Relaxed structures from a DFT study of these cases:
- a C dangling bond (backed by three Si) with added H near the interface of SiO2 on the polar faces of 4H-SiC (model 4)
- a C dangling bond (backed by three Si) near the interface of SiO2 on the polar faces of 4H-SiC (model 4)

They can include metastable forms and reference structures, such as a clean host or a free molecule. Learned potentials proposed many of the starting structures, and made any amorphous part.

A periodic cell (C92H7O62Si118, charge -1), relaxed in r2SCAN:
279
Lattice="11.0972 0 0 -0.4268 11.089 0 -0.2095 -0.4619 25.8273" pbc="T T T"
C 8.879 4.115 0.647
C 10.211 9.214 0.555
C 1.645 0.389 0.713
C 9.738 1.119 0.723
C 6.713 1.908 0.695
C 0.76 3.328 0.711
C 7.174 9.957 0.689
C 4.179 10.661 0.744
C 3.767 2.571 0.832
C 5.917 4.713 0.806
C 2.936 5.52 0.785
C -0.048 6.275 0.757
C 8.045 7.027 0.791
C 5.066 7.729 0.82
C 2.178 8.55 0.759
Si 6.312 0.145 1.258
Si 0.355 1.613 1.342
Si 8.45 2.368 1.299
Si 2.496 3.868 1.323
Si 10.598 4.568 1.337
Si 4.58 5.982 1.305
Si 1.719 6.736 1.257
Si 9.774 7.512 1.304
Si 0.809 9.737 1.308
Si 8.919 10.456 1.258
Si 3.349 0.845 1.375
Si 7.617 5.3 1.371
Si 6.76 8.226 1.377
Si 5.437 3.058 1.513
Si 3.837 8.955 1.507
C 6.349 0.124 3.199
C 0.362 1.595 3.236
C 8.471 2.347 3.215
C 10.605 4.556 3.237
C 1.65 6.799 3.218
C 9.762 7.523 3.217
C 0.794 9.725 3.215
C 8.911 10.459 3.185
C 3.356 0.839 3.268
C 2.487 3.791 3.259
C 7.629 5.291 3.264
C 4.671 6.017 3.257
C 6.777 8.254 3.265
C 3.808 8.979 3.346
C 5.476 3.058 3.351
Si 9.751 1.102 3.836
Si 2.933 5.539 3.816
Si -0.045 6.294 3.838
Si 10.185 9.236 3.843
Si 7.201 9.981 3.842
Si 1.642 0.36 3.86
Si 6.777 1.833 3.881
Si 3.752 2.573 3.905
Si 0.792 3.322 3.862
Si 8.908 4.062 3.868
Si 5.922 4.804 3.901
Si 8.062 7.022 3.866
Si 5.085 7.728 3.903
Si 2.07 8.488 3.874
Si 4.226 10.717 3.889
C 9.752 1.101 5.744
C 2.931 5.541 5.738
C -0.059 6.281 5.743
C 10.184 9.241 5.744
C 7.202 9.982 5.749
C 1.646 0.363 5.756
C 6.781 1.834 5.776
C 3.778 2.573 5.787
C 0.784 3.318 5.758
C 8.906 4.053 5.763
C 5.928 4.795 5.786
C 8.056 7.017 5.762
C 5.075 7.753 5.787
C 2.073 8.502 5.767
C 4.224 10.721 5.777
Si 8.056 0.607 6.399
Si 5.071 1.349 6.409
Si 2.067 2.094 6.389
Si 10.183 2.823 6.392
Si 7.205 3.562 6.405
Si 4.208 4.309 6.38
Si 1.225 5.047 6.364
Si 9.336 5.781 6.381
Si 6.347 6.52 6.403
Si 3.357 7.26 6.381
Si 0.366 8.005 6.379
Si 8.478 8.747 6.379
Si 5.5 9.483 6.4
Si 2.509 10.226 6.388
Si 10.608 10.965 6.378
C -0.059 -0.117 8.28
C 8.055 0.608 8.305
C 5.075 1.345 8.31
C 2.072 2.102 8.283
C 10.183 2.82 8.304
C 7.209 3.562 8.31
C 4.216 4.302 8.271
C 1.223 5.045 8.261
C 9.329 5.779 8.28
C 6.338 6.522 8.295
C 3.359 7.263 8.279
C 0.364 8.008 8.282
C 8.475 8.747 8.281
C 5.5 9.486 8.308
C 2.511 10.229 8.286
Si 1.656 0.38 8.892
Si 9.754 1.095 8.937
Si 6.78 1.841 8.94
Si 3.787 2.582 8.894
Si 0.793 3.334 8.912
Si 8.917 4.059 8.933
Si 5.916 4.791 8.908
Si 2.934 5.527 8.878
Si -0.056 6.269 8.883
Si 8.043 7.014 8.892
Si 5.06 7.761 8.916
Si 2.083 8.499 8.891
Si 10.181 9.251 8.894
Si 7.208 9.978 8.935
Si 4.215 10.71 8.937
C 1.662 0.393 10.767
C 6.781 1.843 10.844
C 3.792 2.576 10.771
C 0.792 3.341 10.816
C 8.922 4.064 10.845
C 5.911 4.785 10.798
C 2.939 5.514 10.751
C -0.051 6.27 10.763
C 8.038 7.013 10.766
C 5.058 7.764 10.818
C 2.082 8.496 10.775
C 10.186 9.256 10.779
C 7.21 9.98 10.845
C 9.748 1.092 10.851
C 4.213 10.705 10.85
Si 9.762 7.513 11.334
Si 3.367 0.881 11.435
Si 0.368 1.607 11.415
Si 5.471 3.059 11.446
Si 2.524 3.788 11.415
Si 7.612 5.288 11.42
Si 4.626 6.026 11.398
Si 1.667 6.75 11.356
Si 6.776 8.252 11.435
Si 0.812 9.756 11.363
Si 6.353 0.12 11.484
Si 8.485 2.345 11.493
Si 10.628 4.583 11.495
Si 3.762 8.976 11.483
Si 8.915 10.447 11.518
C 1.703 6.698 13.202
C 9.756 7.511 13.155
C 0.852 9.803 13.209
C 0.354 1.613 13.276
C 2.637 3.67 13.321
C 7.575 5.276 13.308
C 4.607 6.03 13.272
C 6.784 8.244 13.331
C 6.351 0.123 13.388
C 3.404 1.031 13.357
C 8.467 2.359 13.421
C 5.317 3.013 13.367
C 10.656 4.608 13.508
C 3.741 8.977 13.466
C 8.922 10.416 13.557
C 3.78 2.578 13.79
Si 8.106 7.015 13.832
Si 1.671 0.422 13.876
Si 5.819 4.775 13.901
Si 2.938 5.463 13.879
Si 0.009 6.479 13.944
Si 5.093 7.707 13.938
Si 1.908 8.427 13.937
Si 10.354 9.106 13.949
Si 9.783 1.111 14.01
Si 6.734 1.862 14.014
Si 0.866 3.287 13.969
Si 8.87 4.113 14.03
Si 4.191 10.758 13.979
Si 7.138 9.939 14.072
H 3.763 2.593 14.883
C 0.388 8.014 15.162
O 8.438 6.976 15.447
O 1.498 0.449 15.526
O 5.652 4.891 15.533
O 2.817 5.438 15.512
O 10.056 1.219 15.645
O 6.921 1.923 15.646
O 0.891 3.024 15.616
O 5.368 7.496 15.556
O 4.241 10.682 15.624
O 8.613 4.348 15.659
O 6.753 9.86 15.701
Si 0.472 1.544 16.185
H 0.39 8.068 16.244
Si 8.458 5.742 16.505
Si 5.604 6.198 16.515
Si 5.437 10.213 16.624
Si 2.887 5.499 17.123
Si 6.71 1.853 17.244
O 7.039 6.014 17.304
O 9.776 5.738 17.43
O 1.432 6.104 17.53
O 4.299 6.263 17.481
O 6.243 0.358 17.585
O 5.499 2.861 17.579
O 0.57 1.466 17.772
O 4.846 9.196 17.763
O 3.176 4.109 17.901
O 8.002 2.04 18.218
Si -0.024 6.209 18.259
O -0.354 7.767 18.586
Si 4.451 3.437 18.661
O 10.486 10.39 19.139
Si 0.231 0.881 19.237
Si 4.572 9.627 19.32
O 3.934 -0.251 19.471
O 3.732 2.292 19.494
O 0.068 5.24 19.572
Si -0.023 8.963 19.627
O 5.381 4.321 19.672
O 10.105 1.787 19.812
Si 8.483 1.977 19.785
O 1.579 9.03 19.755
O 5.964 9.991 19.996
O 1.576 0.939 20.135
Si 3.196 0.977 20.213
O 2.252 6.495 20.219
O 4.022 8.38 20.199
O 7.901 3.38 20.393
Si 2.52 8.042 20.633
O 7.942 0.762 20.725
Si 1.114 5.465 20.779
Si 6.42 3.897 20.863
O 8.258 9.277 20.934
O 10.578 8.501 21.096
Si 7.064 10.341 21.087
O 1.871 4.186 21.418
O 5.773 2.614 21.594
O 8.58 6.755 21.734
O 3.636 1.09 21.775
Si 9.155 8.266 21.81
O 6.536 5.157 21.863
O 0.414 6.196 22.041
O 2.136 8.239 22.206
Si 4.56 2.167 22.549
O 6.551 10.069 22.6
Si 7.49 6.105 22.756
O 3.779 3.503 23.013
Si 2.46 4.404 22.951
Si 1.406 7.042 23.052
O 2.644 5.99 23.293
O 6.637 7.38 23.374
O 9.184 8.584 23.409
Si 6.242 8.947 23.741
O 5.217 1.52 23.886
O 8.233 5.159 23.88
O 4.636 9.042 23.941
O 7.653 2.528 24.041
O 2.972 -0.337 24.141
O 1.03 1.457 24.113
O 10.104 3.217 24.095
O 1.401 3.979 24.05
O -0.026 10.085 24.078
O 0.323 7.488 24.171
Si 10.375 8.7 24.522
Si 8.645 3.713 24.583
Si 1.479 0.02 24.687
Si 0.473 2.863 24.697
Si 6.277 2.262 24.869
Si 3.464 9.631 24.88
O 7.036 9.467 25.055
O 5.771 3.824 25.215
O 2.444 8.344 25.191
H 9.535 0.672 25.45
H -0.266 5.786 25.489
H 7.795 6.563 25.527
H 3.628 2.126 25.566
H 4.79 7.282 25.555

A periodic cell (C92H7O62Si118, charge +1), relaxed in r2SCAN:
279
Lattice="11.0972 0 0 -0.4268 11.089 0 -0.2095 -0.4619 25.8273" pbc="T T T"
C 8.87 4.135 0.64
C 10.191 9.235 0.552
C 1.628 0.413 0.706
C 9.717 1.135 0.715
C 6.7 1.931 0.683
C 0.733 3.334 0.734
C -0.077 6.291 0.748
C 2.168 8.587 0.746
C 7.156 9.977 0.672
C 4.165 10.683 0.736
C 3.754 2.586 0.824
C 5.911 4.721 0.792
C 8.025 7.045 0.781
C 5.051 7.753 0.811
C 2.906 5.54 1.034
Si 6.302 0.166 1.252
Si 8.437 2.385 1.296
Si 10.569 4.58 1.347
Si 4.66 6.026 1.345
Si 1.624 6.835 1.272
Si 9.743 7.543 1.301
Si 0.78 9.77 1.302
Si 8.899 10.473 1.257
Si 3.331 0.849 1.374
Si 0.325 1.61 1.35
Si 2.44 3.782 1.365
Si 7.619 5.319 1.368
Si 6.757 8.256 1.374
Si 5.433 3.064 1.51
Si 3.826 8.991 1.505
C 6.337 0.14 3.192
C 0.346 1.606 3.237
C 8.458 2.36 3.21
C 10.585 4.569 3.238
C 1.65 6.797 3.224
C 9.748 7.537 3.21
C 0.782 9.738 3.207
C 8.897 10.473 3.181
C 3.342 0.856 3.263
C 5.466 3.069 3.344
C 2.478 3.82 3.283
C 7.612 5.305 3.257
C 4.641 6.027 3.276
C 6.762 8.27 3.258
C 3.798 9 3.339
Si 9.733 1.112 3.845
Si -0.082 6.299 3.845
Si 10.169 9.252 3.849
Si 7.19 9.999 3.847
Si 1.628 0.374 3.869
Si 6.77 1.841 3.885
Si 3.757 2.573 3.916
Si 0.754 3.329 3.874
Si 8.886 4.07 3.876
Si 5.921 4.801 3.91
Si 2.919 5.551 3.87
Si 8.046 7.037 3.872
Si 5.076 7.766 3.912
Si 2.067 8.524 3.876
Si 4.22 10.741 3.893
C 9.738 1.113 5.742
C -0.068 6.296 5.738
C 10.171 9.253 5.74
C 7.189 9.995 5.745
C 1.633 0.374 5.754
C 6.768 1.847 5.773
C 3.764 2.587 5.787
C 0.775 3.331 5.756
C 8.893 4.066 5.761
C 5.912 4.81 5.784
C 2.918 5.553 5.753
C 8.043 7.03 5.758
C 5.062 7.762 5.783
C 2.059 8.509 5.759
C 4.212 10.733 5.773
Si 11.021 -0.113 6.386
Si 8.043 0.618 6.408
Si 5.061 1.36 6.418
Si 2.054 2.102 6.4
Si 10.165 2.831 6.4
Si 7.193 3.571 6.414
Si 4.198 4.318 6.395
Si 1.206 5.058 6.378
Si 9.318 5.793 6.386
Si 6.338 6.534 6.412
Si 3.346 7.277 6.394
Si 0.35 8.021 6.386
Si 8.465 8.761 6.386
Si 5.49 9.5 6.408
Si 2.497 10.241 6.393
C 11.025 -0.107 8.278
C 8.041 0.619 8.305
C 5.061 1.356 8.309
C 2.06 2.112 8.282
C 10.171 2.831 8.302
C 7.195 3.573 8.309
C 4.205 4.311 8.273
C 1.209 5.056 8.263
C 9.318 5.791 8.277
C 6.325 6.532 8.293
C 3.347 7.275 8.28
C 0.352 8.019 8.279
C 8.462 8.758 8.279
C 5.488 9.496 8.306
C 2.498 10.238 8.282
Si 1.641 0.389 8.899
Si 9.741 1.104 8.945
Si 6.768 1.851 8.949
Si 3.774 2.591 8.904
Si 0.779 3.343 8.923
Si 8.905 4.07 8.94
Si 5.905 4.802 8.918
Si 2.921 5.539 8.886
Si -0.07 6.282 8.892
Si 8.031 7.027 8.899
Si 5.05 7.772 8.927
Si 2.069 8.511 8.9
Si 10.167 9.262 8.901
Si 7.197 9.988 8.944
Si 4.202 10.719 8.944
C 1.65 0.401 10.767
C 6.769 1.852 10.844
C 3.78 2.585 10.773
C 0.78 3.35 10.817
C 8.91 4.074 10.844
C 5.898 4.795 10.799
C 2.926 5.523 10.752
C -0.063 6.279 10.763
C 8.026 7.022 10.766
C 5.046 7.773 10.82
C 2.071 8.505 10.776
C 10.173 9.265 10.779
C 7.198 9.988 10.846
C 4.201 10.713 10.849
C 9.736 1.101 10.85
Si 9.749 7.523 11.341
Si 3.355 0.889 11.442
Si 0.356 1.616 11.422
Si 2.512 3.797 11.423
Si 7.6 5.297 11.427
Si 4.613 6.036 11.407
Si 1.654 6.76 11.363
Si 6.764 8.26 11.444
Si 0.798 9.765 11.37
Si 6.341 0.128 11.491
Si 8.473 2.354 11.5
Si 5.458 3.068 11.453
Si 10.615 4.592 11.504
Si 3.75 8.984 11.493
Si 8.902 10.456 11.528
C 1.691 6.705 13.203
C 9.744 7.517 13.157
C 0.841 9.81 13.212
C 0.343 1.62 13.277
C 2.626 3.677 13.324
C 7.562 5.282 13.309
C 4.593 6.037 13.276
C 6.774 8.249 13.335
C 6.34 0.129 13.388
C 3.393 1.039 13.358
C 8.457 2.365 13.42
C 5.305 3.02 13.368
C 10.644 4.615 13.509
C 3.731 8.984 13.468
C 8.911 10.424 13.557
C 3.77 2.583 13.791
Si 8.096 7.019 13.843
Si 1.66 0.429 13.883
Si 5.807 4.78 13.909
Si 2.925 5.471 13.89
Si -0.003 6.485 13.949
Si 5.083 7.712 13.948
Si 1.898 8.434 13.943
Si 9.773 1.117 14.018
Si 6.724 1.867 14.019
Si 0.854 3.293 13.976
Si 8.858 4.118 14.036
Si 10.345 9.111 13.957
Si 4.18 10.765 13.987
Si 7.125 9.944 14.081
H 3.753 2.597 14.885
C 0.378 8.018 15.166
O 1.487 0.456 15.528
O 5.634 4.895 15.536
O 2.788 5.451 15.52
O 8.435 6.973 15.454
O 10.047 1.225 15.649
O 6.912 1.923 15.645
O 0.88 3.031 15.618
O 5.357 7.499 15.562
O 4.23 10.693 15.628
O 8.597 4.347 15.66
O 6.737 9.865 15.704
Si 0.463 1.551 16.192
H 0.382 8.068 16.248
Si 8.446 5.738 16.515
Si 5.59 6.2 16.524
Si 5.423 10.221 16.632
Si 2.87 5.5 17.133
Si 6.703 1.856 17.244
O 7.026 6.014 17.308
O 9.764 5.72 17.439
O 4.282 6.264 17.486
O 6.237 0.363 17.593
O 5.492 2.865 17.575
O 1.42 6.102 17.563
O 0.566 1.473 17.778
O 4.824 9.203 17.765
O 3.164 4.105 17.901
O 8 2.053 18.209
Si -0.045 6.199 18.275
O -0.39 7.754 18.601
Si 4.443 3.437 18.655
O 10.494 10.388 19.137
Si 0.226 0.882 19.239
Si 4.557 9.617 19.325
O 3.92 -0.263 19.509
O 3.734 2.292 19.501
O 0.042 5.239 19.602
Si -0.028 8.957 19.621
O 5.371 4.328 19.668
O 1.576 8.984 19.739
O 10.098 1.783 19.818
Si 8.48 1.99 19.773
O 5.951 9.979 20
O 1.567 0.945 20.147
Si 3.186 0.983 20.219
O 4.018 8.356 20.198
O 2.251 6.45 20.287
O 7.906 3.399 20.385
Si 2.518 8.018 20.632
O 7.916 0.784 20.715
Si 6.423 3.912 20.843
Si 1.069 5.457 20.818
O 8.257 9.309 20.933
O 10.58 8.519 21.107
Si 7.052 10.362 21.071
O 1.77 4.168 21.521
O 5.789 2.627 21.593
O 8.566 6.778 21.72
O 3.618 1.125 21.789
Si 9.148 8.287 21.794
O 6.53 5.165 21.862
O 0.376 6.212 22.076
O 2.132 8.247 22.21
Si 4.562 2.201 22.527
O 6.542 10.093 22.595
Si 7.476 6.13 22.734
O 3.805 3.559 22.993
Si 2.462 4.422 22.989
Si 1.38 7.07 23.051
O 2.605 6.01 23.358
O 6.622 7.396 23.376
O 9.165 8.589 23.405
Si 6.24 8.967 23.721
O 5.208 1.562 23.885
O 8.223 5.198 23.883
O 4.632 9.057 23.95
O 2.951 -0.315 24.141
O 0.995 1.482 24.112
O 7.678 2.558 24.05
O 10.153 3.337 24.098
O -0.055 10.111 24.078
O 1.558 3.978 24.245
O 0.32 7.518 24.198
Si 10.349 8.72 24.509
Si 8.658 3.763 24.566
Si 1.455 0.041 24.671
Si 0.486 2.891 24.714
Si 6.284 2.288 24.848
Si 3.455 9.656 24.863
O 7.029 9.486 25.048
O 5.76 3.853 25.21
O 2.443 8.358 25.195
H 9.519 0.683 25.443
H -0.297 5.816 25.48
H 7.777 6.581 25.517
H 4.789 7.299 25.545
H 3.602 2.141 25.557

A periodic cell (C92H7O62Si118, charge -1), relaxed in HSE06:
279
Lattice="11.0972 0 0 -0.4268 11.089 0 -0.2095 -0.4619 25.8273" pbc="T T T"
C 10.212 9.213 0.568
C 1.643 0.39 0.735
C 9.736 1.121 0.739
C 6.708 1.91 0.71
C 0.759 3.33 0.729
C 8.877 4.119 0.665
C 7.172 9.956 0.686
C 5.917 4.712 0.818
C 2.935 5.521 0.815
C -0.046 6.279 0.776
C 8.044 7.027 0.81
C 5.064 7.73 0.84
C 2.18 8.554 0.771
C 4.177 10.661 0.767
C 3.766 2.571 0.852
Si 6.312 0.145 1.271
Si 8.447 2.371 1.313
Si 2.494 3.869 1.343
Si 4.581 5.981 1.327
Si 1.719 6.741 1.28
Si 9.773 7.513 1.322
Si 0.809 9.735 1.325
Si 8.916 10.455 1.267
Si 3.348 0.845 1.395
Si 0.353 1.614 1.36
Si 10.597 4.571 1.352
Si 7.614 5.301 1.391
Si 6.759 8.229 1.393
Si 5.435 3.06 1.532
Si 3.835 8.955 1.528
C 6.35 0.124 3.208
C 0.361 1.595 3.249
C 8.47 2.348 3.226
C 10.604 4.557 3.249
C 1.649 6.802 3.232
C 9.762 7.524 3.23
C 0.792 9.726 3.229
C 8.909 10.459 3.192
C 3.355 0.839 3.283
C 2.486 3.79 3.273
C 7.628 5.291 3.279
C 4.673 6.017 3.271
C 6.776 8.256 3.278
C 5.476 3.058 3.367
C 3.807 8.979 3.364
Si 9.75 1.102 3.844
Si 2.933 5.54 3.821
Si -0.046 6.295 3.848
Si 1.641 0.36 3.87
Si 6.777 1.833 3.89
Si 3.752 2.572 3.916
Si 0.79 3.322 3.872
Si 8.908 4.062 3.878
Si 5.922 4.803 3.914
Si 8.062 7.023 3.875
Si 5.085 7.728 3.914
Si 2.07 8.489 3.887
Si 10.184 9.236 3.853
Si 7.202 9.982 3.852
Si 4.227 10.718 3.898
C 9.752 1.101 5.748
C 2.931 5.541 5.742
C -0.06 6.281 5.75
C 1.646 0.363 5.763
C 6.782 1.834 5.782
C 3.779 2.573 5.795
C 0.784 3.318 5.764
C 8.906 4.053 5.77
C 5.929 4.795 5.795
C 8.056 7.017 5.769
C 5.076 7.753 5.794
C 2.073 8.503 5.775
C 10.183 9.241 5.75
C 7.202 9.982 5.755
C 4.226 10.721 5.784
Si 8.056 0.607 6.404
Si 5.072 1.349 6.413
Si 2.067 2.094 6.393
Si 10.183 2.822 6.396
Si 7.206 3.561 6.409
Si 4.208 4.309 6.383
Si 1.225 5.047 6.366
Si 9.336 5.78 6.384
Si 6.348 6.52 6.407
Si 3.358 7.259 6.383
Si 0.365 8.005 6.383
Si 8.477 8.747 6.382
Si 5.5 9.483 6.405
Si 2.51 10.226 6.391
Si 10.608 10.965 6.381
C -0.059 -0.117 8.279
C 8.055 0.608 8.306
C 5.076 1.344 8.311
C 2.073 2.102 8.282
C 10.184 2.819 8.305
C 7.21 3.561 8.311
C 4.217 4.301 8.27
C 1.224 5.044 8.259
C 9.329 5.778 8.28
C 6.338 6.521 8.295
C 3.359 7.262 8.278
C 0.364 8.008 8.281
C 8.475 8.747 8.281
C 5.501 9.486 8.309
C 2.512 10.229 8.286
Si 1.657 0.38 8.887
Si 9.755 1.095 8.936
Si 6.781 1.84 8.939
Si 3.788 2.581 8.889
Si 0.794 3.334 8.909
Si 8.918 4.058 8.931
Si 5.917 4.79 8.905
Si 2.935 5.526 8.873
Si -0.055 6.268 8.878
Si 8.043 7.013 8.887
Si 5.06 7.76 8.913
Si 2.083 8.498 8.886
Si 10.181 9.251 8.889
Si 7.209 9.977 8.934
Si 4.216 10.709 8.935
C 2.94 5.511 10.743
C 1.664 0.393 10.76
C 9.748 1.09 10.846
C 6.782 1.842 10.839
C 3.793 2.575 10.763
C 0.793 3.341 10.811
C 8.924 4.063 10.839
C 5.912 4.784 10.793
C -0.05 6.268 10.754
C 8.038 7.012 10.758
C 5.058 7.763 10.812
C 2.084 8.495 10.767
C 10.186 9.257 10.771
C 7.211 9.98 10.84
C 4.214 10.703 10.846
Si 1.669 6.748 11.343
Si 9.763 7.512 11.318
Si 0.812 9.755 11.349
Si 3.369 0.88 11.427
Si 0.369 1.607 11.404
Si 5.471 3.058 11.438
Si 2.526 3.786 11.407
Si 7.614 5.287 11.409
Si 4.626 6.025 11.387
Si 6.777 8.251 11.425
Si 6.354 0.119 11.477
Si 8.486 2.345 11.487
Si 10.63 4.583 11.489
Si 3.762 8.974 11.476
Si 8.916 10.445 11.514
C 9.757 7.51 13.134
C 1.706 6.693 13.184
C 0.854 9.805 13.191
C 3.408 1.038 13.346
C 0.354 1.612 13.262
C 2.645 3.661 13.31
C 7.576 5.274 13.294
C 4.607 6.028 13.259
C 6.785 8.243 13.318
C 6.353 0.122 13.379
C 8.469 2.359 13.412
C 5.31 3.009 13.357
C 10.661 4.611 13.494
C 3.737 8.974 13.452
C 8.925 10.411 13.543
C 3.782 2.575 13.771
Si 8.108 7.014 13.813
Si 1.674 0.424 13.858
Si 5.82 4.773 13.882
Si 2.94 5.458 13.864
Si 0.011 6.481 13.919
Si 5.093 7.706 13.92
Si 1.906 8.425 13.912
Si 10.358 9.104 13.926
Si 9.785 1.107 13.993
Si 6.734 1.862 14.003
Si 0.868 3.284 13.952
Si 8.875 4.116 14.014
Si 4.191 10.756 13.963
Si 7.137 9.936 14.06
H 3.764 2.589 14.862
C 0.39 8.013 15.132
O 8.45 6.979 15.424
O 1.5 0.447 15.506
O 5.659 4.895 15.511
O 2.816 5.433 15.496
O 5.37 7.497 15.535
O 10.06 1.209 15.625
O 6.922 1.925 15.634
O 0.887 3.016 15.595
O 8.627 4.358 15.64
O 4.239 10.67 15.606
O 6.748 9.857 15.686
Si 0.471 1.537 16.163
H 0.395 8.068 16.213
Si 8.468 5.75 16.484
Si 5.611 6.2 16.489
Si 5.433 10.209 16.608
Si 2.896 5.495 17.105
Si 6.712 1.846 17.231
O 7.047 6.022 17.274
O 9.783 5.751 17.413
O 1.442 6.095 17.52
O 4.306 6.262 17.453
O 6.239 0.355 17.563
O 5.508 2.857 17.57
O 0.563 1.456 17.75
O 4.842 9.206 17.759
O 3.196 4.112 17.887
O 7.995 2.021 18.216
Si -0.015 6.212 18.243
Si 4.464 3.436 18.65
O -0.335 7.771 18.567
O 10.497 10.387 19.127
Si 0.234 0.879 19.218
Si 4.569 9.631 19.317
O 3.936 -0.247 19.482
O 3.741 2.294 19.48
O 0.068 5.251 19.561
Si -0.022 8.96 19.617
O 5.397 4.315 19.662
O 10.101 1.77 19.796
Si 8.481 1.961 19.779
O 1.576 9.028 19.762
O 5.958 9.988 20.001
O 1.581 0.952 20.113
Si 3.199 0.989 20.208
O 2.248 6.496 20.223
O 4.015 8.382 20.189
O 7.904 3.366 20.385
Si 2.518 8.041 20.632
O 7.94 0.753 20.727
Si 1.104 5.473 20.775
Si 6.431 3.898 20.855
O 8.245 9.275 20.948
O 10.561 8.5 21.078
Si 7.053 10.336 21.095
O 1.844 4.19 21.421
O 5.778 2.626 21.596
O 3.634 1.117 21.769
O 6.552 5.16 21.849
O 8.581 6.76 21.752
Si 9.153 8.27 21.816
O 0.401 6.205 22.032
O 2.134 8.233 22.204
Si 4.561 2.189 22.545
O 6.535 10.061 22.607
Si 7.487 6.107 22.762
Si 2.445 4.404 22.945
O 3.779 3.528 22.988
Si 1.393 7.041 23.043
O 2.619 5.985 23.293
O 6.63 7.38 23.378
O 9.197 8.592 23.412
Si 6.232 8.943 23.752
O 5.209 1.556 23.892
O 8.217 5.16 23.892
O 4.63 9.041 23.968
O 1.004 1.446 24.14
O 7.652 2.534 24.069
O 10.103 3.236 24.118
O 1.414 3.952 24.056
O -0.019 10.08 24.099
O 2.97 -0.336 24.17
O 0.325 7.487 24.171
Si 10.38 8.697 24.532
Si 8.641 3.722 24.602
Si 1.476 0.018 24.712
Si 0.468 2.861 24.715
Si 6.272 2.275 24.887
Si 3.459 9.629 24.907
O 7.024 9.451 25.069
O 5.772 3.831 25.246
O 2.438 8.349 25.225
H 9.536 0.676 25.468
H -0.26 5.795 25.509
H 7.794 6.555 25.548
H 3.631 2.126 25.588
H 4.784 7.284 25.577
